Computed values

DFT (PBEsol) gives rhombohedral Zn2HfSiO6 [R3, No. 146] a mass per unit volume of 7.254 g/cm^3, an average distance from each atom to its closest neighbor of 1.862 Å, a cell parameter a of 5.053 Å, a c of 13.46 Å and a mean Si-site bond distance (CN = 6) of 1.807 Å. PBE+D3(BJ) predicts that ZnSe2 [P-3m1] has a mass per unit volume of 6.327 g/cm^3, an average distance from each atom to its closest neighbor of 2.577 Å, a cell parameter a of 3.784 Å, a c of 4.726 Å and a shortest distance between zinc and a neighbouring atom of 2.577 Å. DFT (PBEsol) predicts that rocksalt hafnium nitride (+2.4% biaxial strain in the (001) plane) has a mass per unit volume of 13.58 g/cm^3, an average distance from each atom to its closest neighbor of 2.226 Å, a shortest N nearest-neighbour distance of 2.226 Å, a maximum first-shell N–neighbour separation r_max of 2.299 Å and a strain perpendicular to the (001) plane of -0.849 %. Measurements on unstrained HfN (Fm-3m) find a density of 14 g/cm³. DFT (PBEsol) gives tetragonal GeGa2Te4 [I-4m2, No. 119] a mass per unit volume of 6.475 g/cm^3, an average distance from each atom to its closest neighbor of 2.792 Å, a cell parameter a of 5.736 Å, a c of 11.26 Å and a mean Ga-site bond distance (CN = 6) of 2.840 Å. DFT (r2SCAN) predicts that rhombohedral CdAl4As4S [R3m, No. 160] has a mass per unit volume of 3.941 g/cm^3, an average distance from each atom to its closest neighbor of 2.432 Å, a cell parameter a of 4.028 Å, a c of 49.66 Å and a mean Al-site bond distance (CN = 4) of 2.448 Å. DFT (PBEsol) predicts that Zn5Sb [R32] has a mass per unit volume of 6.699 g/cm^3, an average distance from each atom to its closest neighbor of 2.607 Å, a cell parameter a of 4.403 Å, a c of 19.88 Å and a mean Zn-site bond distance (CN = 12) of 3.004 Å. DFT (PBE) gives cubic ordered Ta0.5Nb0.5C [Fd-3m, No. 227] a mass per unit volume of 11.02 g/cm^3, an average distance from each atom to its closest neighbor of 2.234 Å and a cell parameter a of 8.955 Å. DFT (PBE) gives tetragonal magnesium titanate (MgTiO3) [P4mm, No. 99] a mass per unit volume of 3.103 g/cm^3, an average distance from each atom to its closest neighbor of 1.883 Å, a cell parameter a of 3.720 Å, a c of 4.648 Å and a mean Mg-site bond distance (CN = 4) of 2.055 Å. When MgTiO3 (R-3) is measured, the density is 3.91 g/cm³ (single crystal, synthetic crystals, specific gravity). DFT (r2SCAN) predicts that hexagonal CuRhAs [P-62m, No. 189] has a mass per unit volume of 9.327 g/cm^3, an average distance from each atom to its closest neighbor of 2.494 Å, a cell parameter a of 6.468 Å, a c of 3.559 Å and a mean Cu-site bond distance (CN = 11) of 2.769 Å. DFT (r2SCAN) gives monoclinic MgZnGe2O6 [C2/c, No. 15] a mass per unit volume of 4.980 g/cm^3, an average distance from each atom to its closest neighbor of 1.802 Å, a cell parameter a of 9.689 Å, a b-axis lattice constant of 9.003 Å, a c of 5.176 Å and a ∠(a, c) of the conventional cell of 102.2 degrees. DFT (PBEsol) predicts that tetragonal Sr2PbTiO6 [I4/m, No. 87] has a mass per unit volume of 6.633 g/cm^3, an average distance from each atom to its closest neighbor of 2.099 Å, a cell parameter a of 5.659 Å, a c of 8.227 Å and a shortest distance between lead and a neighbouring atom of 2.150 Å. rev-vdW-DF2 predicts that PbMgSe2 [P3m1] has a mass per unit volume of 5.920 g/cm^3, an average distance from each atom to its closest neighbor of 2.719 Å, a cell parameter a of 4.113 Å, a c of 14.91 Å and a mean first-shell distance at the Mg site of 2.735 Å.